hybrid DFT (HSE06) run on Ag₂CdGeTe₃S [P1], P1 order with 50% unlike pairs finished: E_form = -0.29 eV/atom
rev-vdW-DF2 run on Bi2Sb2Se3 [R-3m] finished: atomic volume = 29.6 Å3/atom
DFT (PBEsol) run on SrCaIr3Rh [R-3m] finished: atomic volume = 18.0 Å3/atom
DFT (PBEsol) run on MgRhCo₂C [P4/mmm] finished: polycrystalline shear wave velocity = 3.930 km/s, ΘD (elastic) = 581.2 K
r²SCAN+rVV10 run on ZrPt₄S₇Se₃ [P3m1], -0.8% biaxial strain in the (0001) plane finished: lattice parameter a = 3.591 Å, c-axis lattice parameter = 26.92 Å, density ρ = 7.363 g/cm3, mean nearest-neighbour (NN) spacing = 2.449 Å, shortest S–neighbor distance in the first coordination shell = 2.396 Å, distance from S to its farthest first-shell neighbor = 2.542 Å
SevenNet-l3i5 (machine-learned potential) run on Ag₂CuAl₃ [P4/mmm], on the lattice of Rh2CuAl3 finished: K0 = 182 GPa
hybrid DFT (HSE06) run on FeIn₃ [P4₂/mnm] finished: ν (Hill average) = 0.243, polycrystalline longitudinal sound velocity = 4.465 km/s, polycrystalline shear wave velocity = 2.602 km/s, ΘD (elastic) = 313.5 K
PET-OMat-S (machine-learned potential) run on Ba₂Pd₆GaAs [R3̄m] (remark: without LO-TO splitting) finished: top zone-centre optical mode = 262 1/cm
DFT (PBEsol) run on WMo₂ [P1̄] finished: mean density of states in a window of roughly ±0.2 eV centred on EF = 0.571 states/eV per atom
DFT (PBEsol) run on Ti₃Nb₃Pt₂ [R32] finished: R(589 nm) = 70.92 %, real refractive index (589 nm) = 3.118, optical constant k at λ = 589 nm = 5.092, real refractive index (193 nm) = 1.228, optical constant k at λ = 193 nm = 2.617
mTASK run on YAgSSe [P21], at 6 GPa finished: directionally averaged hole effective mass (harmonic mean) = 0.516 m₀
rev-vdW-DF2 run on TeAs₂ [P3̄m1], +0.75% uniaxial strain along [1-100] finished: strain energy Es = 0.270 meV per atom, uniaxial stress (tension positive) = 0.502 GPa